Calculations on the (101) surface of Sc3Cu2Al (P4/mmm) (12.3 Å film) with DFT-HSE06 yield a work function of 3.56 eV.